Relaxed structures from a DFT study of the reaction Cu(hfac)(cod)* → Cu(cyclo[CCH2CH2CHCHCH2CH2CH])(hfac)* + H* on Al-terminated θ-CuAl2(001) precovered with 3.8 CH3 per nm²

They can include metastable forms and reference structures, such as a clean host or a free molecule. Learned potentials proposed many of the starting structures, and made any amorphous part.

A slab (Al80C7Cu30H21), relaxed in rev-vdW-DF2 with the first 60 atoms held:
138
Lattice="13.5152 0 0 0 13.5152 0 0 0 27.5" pbc="T T F"
Al 2.275 0.068 6
Al 5.474 0.428 6
Al 13.447 2.275 6
Al 3.131 2.635 6
Al 7.681 2.771 6
Al 10.88 3.131 6
Al 5.338 4.978 6
Al 8.537 5.338 6
Al 13.087 5.474 6
Al 2.771 5.834 6
Al 10.744 7.681 6
Al 0.428 8.041 6
Al 4.978 8.177 6
Al 8.177 8.537 6
Al 2.635 10.384 6
Al 5.834 10.744 6
Al 10.384 10.88 6
Al 0.068 11.24 6
Al 8.041 13.087 6
Al 11.24 13.447 6
Cu 0 0 7.218
Cu 9.461 1.352 7.218
Cu 5.406 2.703 7.218
Cu 1.352 4.055 7.218
Cu 10.812 5.406 7.218
Cu 6.758 6.758 7.218
Cu 2.703 8.109 7.218
Cu 12.164 9.461 7.218
Cu 8.109 10.812 7.218
Cu 4.055 12.164 7.218
Al 3.987 0.924 8.435
Al 7.186 1.284 8.435
Al 11.736 1.419 8.435
Al 1.419 1.779 8.435
Al 9.393 3.627 8.435
Al 12.591 3.987 8.435
Al 3.627 4.122 8.435
Al 6.826 4.482 8.435
Al 1.284 6.33 8.435
Al 4.482 6.69 8.435
Al 9.033 6.826 8.435
Al 12.232 7.186 8.435
Al 6.69 9.033 8.435
Al 9.889 9.393 8.435
Al 0.924 9.529 8.435
Al 4.122 9.889 8.435
Al 12.096 11.736 8.435
Al 1.779 12.096 8.435
Al 6.33 12.232 8.435
Al 9.529 12.591 8.435
Cu 0 0 9.653
Cu 9.461 1.352 9.653
Cu 5.406 2.703 9.653
Cu 1.352 4.055 9.653
Cu 10.812 5.406 9.653
Cu 6.758 6.758 9.653
Cu 2.703 8.109 9.653
Cu 12.164 9.461 9.653
Cu 8.109 10.812 9.653
Cu 4.055 12.164 9.653
Al 13.361 2.282 10.73
Al 3.122 2.579 10.775
Al 7.692 2.731 10.826
Al 5.347 4.969 10.818
Al 8.554 5.297 10.796
Al 13.077 5.504 10.811
Al 2.813 5.833 10.785
Al 10.73 7.693 10.767
Al 0.428 8.082 10.839
Al 4.994 8.234 10.776
Al 8.221 8.536 10.763
Al 0.112 11.218 10.841
Al 2.265 0.003 10.856
Al 5.524 0.415 10.853
Al 10.819 3.129 10.866
Al 2.6 10.401 10.856
Al 5.856 10.816 10.864
Al 10.376 10.862 10.879
Al 8.014 13.114 10.864
Al 11.246 13.483 10.889
Cu 5.458 2.712 12.121
Cu 1.349 4.06 12.086
Cu 10.787 5.361 12.119
Cu 6.787 6.737 12.099
Cu 2.658 8.109 12.134
Cu 12.158 9.451 12.142
Cu 0.01 13.506 12.134
Cu 9.476 1.384 12.191
Cu 8.113 10.81 12.152
Cu 4.069 12.169 12.182
Al 3.94 1.04 13.02
Al 1.382 1.849 13.047
Al 12.545 3.708 12.956
Al 7.091 4.484 12.976
Al 1.189 6.279 13.024
Al 9.138 7.069 12.989
Al 4.182 9.78 13.02
Al 12.053 11.739 13.015
Al 9.576 12.585 13.04
Al 3.641 4.162 13.066
Al 4.488 6.651 13.067
Al 12.16 7.13 13.066
Al 6.723 8.946 13.059
Al 7.392 1.834 13.47
Al 0.702 8.965 13.496
Al 9.98 9.645 13.548
Al 6.165 11.63 13.527
Al 1.962 12.685 13.508
Al 11.693 1.134 13.562
Al 9.692 3.599 13.558
C 7.126 1.531 15.416
C 11.708 0.782 15.536
C 9.97 3.818 15.53
C 0.846 9.229 15.459
C 10.057 9.85 15.537
C 6.294 11.818 15.503
C 1.855 12.435 15.477
H 6.16 1.061 15.646
H 11.011 4.061 15.79
H 1.804 9.669 15.767
H 0.91 11.984 15.809
H 7.253 12.242 15.831
H 12.336 13.427 15.783
H 10.696 0.592 15.927
H 7.925 0.927 15.871
H 7.139 2.525 15.892
H 9.332 4.653 15.865
H 0.768 8.233 15.923
H 0.03 9.851 15.857
H 6.209 10.806 15.93
H 10.463 10.815 15.875
H 2.686 11.82 15.855
H 5.48 12.43 15.918
H 1.933 13.432 15.937
H 10.678 9.046 15.965
H 9.041 9.745 15.953
H 12.115 1.656 16.07
H 9.676 2.921 16.094
